Computed values

compound  space group  case  method  remark  result
cubic LiSiB  F-43m  -  r²SCAN+rVV10  -  enthalpy of formation -0.18 eV per atom
rhombohedral LiYS2  R-3m  -  r²SCAN+rVV10  -  enthalpy of formation -2.14 eV per atom
(110) cubic Mn2VGe surface  Fm-3m  -  RPBE  relaxed again to a volume 12% smaller than its try's  Ead of N using RPBE -1.53 eV
tetragonal HgZn3Te4  I-42m  -  HSE06 hybrid DFT  -  theoretical minimum vertical gap between the valence and conduction bands 1.56 eV; bandgap calculated with spin–orbit coupling (SOC) 1.25 eV
monoclinic Sr11MgV24O72  Pm  -  HSE06 hybrid DFT  -  bandgap calculated with spin–orbit coupling (SOC) 4.22 eV
tetragonal Ca4MnF10  I4/m  -  r²SCAN+U  -  modulus of elasticity in shear 40 GPa; tensile modulus 105 GPa
monoclinic BaNi3As2  C2/m  -  r2SCAN meta-GGA  -  theoretical energy gap 0.00 eV
monoclinic Ag2HgGeTe2Se2  C2  -  G0W0 with spin-orbit coupling  -  theoretical energy gap 0.37 eV
monoclinic Na2SbBr5  C2  -  r²SCAN+rVV10  -  volume 31.1 Å3/atom
triclinic In24GaAl7N32  P1  -  r²SCANh  -  enthalpy of formation -0.39 eV per atom
(111) L12 TiCo3 surface  Pm-3m  sites: 1  RPA, on RPBE's structures  -  ΔE_H* (RPA) -0.62 eV; CO adsorption energy (RPA) -1.03 eV; E_ads(H) − E_ads(CO) (RPA) 0.41 eV
monoclinic BaSr3Zr4O12  Pm  -  r2SCAN meta-GGA  -  volume 14.2 Å3/atom
rhombohedral Bi10Te3  R-3m  -  r²SCAN+rVV10  -  ρ 8.91 g cm⁻³; decomposition energy ΔEd (compound minus competing phases) 6 meV per atom; crystal binding energy relative to isolated atoms 2.62 eV per atom; density of states at the Fermi energy 0.06 per eV per atom
(0001) trigonal Co2GaGe2 surface  P-3m1  -  the study of adsorption in BEEF-vdW (on RPBE's structures)  -  σ_BEEF-vdW(ΔE_ads(H)) 0.08 eV; BEEF-vdW uncertainty in the adsorption energy of CO 0.15 eV; BEEF-vdW error estimate for the adsorption energy of H relative to that of CO 0.11 eV
orthorhombic MgFeIr  Imma  -  r2SCAN meta-GGA  -  theoretical energy gap 0.00 eV
fluorite-type PtSn2  Fm-3m  neutral Sn vacancy, Sn-rich  r2SCAN meta-GGA  -  defect formation enthalpy ΔHf 0.35 eV